Simulation summary

| compound | space group | case | functional | remark | result |
|---|---|---|---|---|---|
| Al4Pt2Mg3 | C2/m | - | SevenNet-0 (machine-learned potential) | - | frequency of the lowest Γ-point optical mode (negative values denote imaginary frequencies) 57.63 1/cm |
| InYSe3 | R3m | - | PET-OMAD-S+D3(BJ) (machine-learned potential) | - | frequency of the lowest Γ-point optical mode (negative values denote imaginary frequencies) 34.33 1/cm |
| Al10WTi | P312 | - | HSE06 hybrid DFT | - | frequency of the lowest Γ-point optical mode (negative values denote imaginary frequencies) 130.0 1/cm |
| GePBr | P63mc | at 3 GPa | rev-vdW-DF2 | - | frequency of the lowest Γ-point optical mode (negative values denote imaginary frequencies) -52.23 1/cm |
| Ga2Ni2Sr | I4/mmm | - | SevenNet-0 (machine-learned potential) | - | frequency of the lowest Γ-point optical mode (negative values denote imaginary frequencies) 39.93 1/cm |
| C8H10 | Pbca | - | DFT-LDA | - | frequency of the lowest Γ-point optical mode (negative values denote imaginary frequencies) 15.85 1/cm |
| ordered Hf0.5Zr0.5Ni2 | P-3m1 | - | MACE-MPA-0 (machine-learned potential) | - | frequency of the lowest Γ-point optical mode (negative values denote imaginary frequencies) 71.48 1/cm |
| Ga4Zn5Ag | R-3m | - | DFT (PBEsol) | - | frequency of the lowest Γ-point optical mode (negative values denote imaginary frequencies) 33.11 1/cm |
| BiBaK | F-43m | - | SOGGA | - | frequency of the lowest Γ-point optical mode (negative values denote imaginary frequencies) 80.11 1/cm; double refraction (ne − no) 0.000 |
| Mn3CrNb4 | P4/mmm | - | PET-OMat-S (machine-learned potential) | - | frequency of the lowest Γ-point optical mode (negative values denote imaginary frequencies) 70.13 1/cm |
| Li2SnO3 (lithium stannate) | Cmc21 | - | MACE-MPA-0 (machine-learned potential) | - | frequency of the lowest Γ-point optical mode (negative values denote imaginary frequencies) 94.69 1/cm |
| CuN2 | R-3m | - | DFT-LDA | - | frequency of the lowest Γ-point optical mode (negative values denote imaginary frequencies) 360.1 1/cm |
| Ru7Pt | Fmm2 | - | GFN1-xTB (tight binding) | - | frequency of the lowest Γ-point optical mode (negative values denote imaginary frequencies) 55.85 1/cm |
| Zn2CdMgTe4 | Amm2 | - | PET-MAD-S 1.6 (machine-learned potential) | - | frequency of the lowest Γ-point optical mode (negative values denote imaginary frequencies) 37.95 1/cm |
| SnS2 (tin(IV) sulfide) | - | sheet, +2.4% in-plane biaxial strain | PET-OMAD-S (machine-learned potential) | - | frequency of the lowest Γ-point optical mode (negative values denote imaginary frequencies) 191.3 1/cm |
| C12Cl8N4O2 | C2/m | - | rVV10 | - | frequency of the lowest Γ-point optical mode (negative values denote imaginary frequencies) -93.04 1/cm |
| Cu4Ag5 | I4/mmm | - | SevenNet-0 (machine-learned potential) | - | frequency of the lowest Γ-point optical mode (negative values denote imaginary frequencies) 51.76 1/cm |
| AlCo3Mo2 | P63/mmc | - | PET-OMat-S (machine-learned potential) | - | frequency of the lowest Γ-point optical mode (negative values denote imaginary frequencies) 67.09 1/cm |
| BiInAu2Pt | P3m1 | - | MACE-MPA-0 (machine-learned potential) | - | frequency of the lowest Γ-point optical mode (negative values denote imaginary frequencies) 12.49 1/cm |
| Zn2SbMn3O8 | R-3m | - | PET-OMat-S (machine-learned potential) | not the ground state | frequency of the lowest Γ-point optical mode (negative values denote imaginary frequencies) -147.7 1/cm |
| W2HfTa | Fm-3m | - | PET-MAD-S 1.6 (machine-learned potential) | - | frequency of the lowest Γ-point optical mode (negative values denote imaginary frequencies) 115.0 1/cm |
| PbSnCu5 | P4/mmm | - | PET-OMat-S (machine-learned potential) | - | frequency of the lowest Γ-point optical mode (negative values denote imaginary frequencies) 50.68 1/cm |
| ScMo2B6 | P6/mmm | - | SevenNet-l3i5 (machine-learned potential) | - | frequency of the lowest Γ-point optical mode (negative values denote imaginary frequencies) -53.60 1/cm |
| Rh3CaSi2 | P6/mmm | - | PET-MAD-S 1.6 (machine-learned potential) | - | frequency of the lowest Γ-point optical mode (negative values denote imaginary frequencies) 108.6 1/cm |
| AgCaTeI | R-3m | - | PET-MAD-S 1.6+D3(BJ) (machine-learned potential) | - | frequency of the lowest Γ-point optical mode (negative values denote imaginary frequencies) 20.69 1/cm |
| HgAg2SiSe3Te | Cm | - | PET-OMat-S (machine-learned potential) | - | frequency of the lowest Γ-point optical mode (negative values denote imaginary frequencies) 21.10 1/cm |
| CS2 (carbon disulphide) | Pnma | - | vdW-DF3-opt2 | - | frequency of the lowest Γ-point optical mode (negative values denote imaginary frequencies) 26.20 1/cm |
| Ga6NiCa | P4/mmm | - | DFT (PBEsol) | - | frequency of the lowest Γ-point optical mode (negative values denote imaginary frequencies) 58.90 1/cm |
| Pd7V5 | C2/m | - | PET-OMat-S (machine-learned potential) | - | frequency of the lowest Γ-point optical mode (negative values denote imaginary frequencies) 75.74 1/cm |
| CoPuC2 | Amm2 | - | DFT (PBEsol) | - | frequency of the lowest Γ-point optical mode (negative values denote imaginary frequencies) 170.5 1/cm |
| Hg4Zn2S3Te3 | P3m1 | - | Stillinger-Weber (force field) | - | frequency of the lowest Γ-point optical mode (negative values denote imaginary frequencies) 24.37 1/cm |
| Co2PtNi4 | Imm2 | - | SevenNet-l3i5 (machine-learned potential) | - | frequency of the lowest Γ-point optical mode (negative values denote imaginary frequencies) 73.31 1/cm |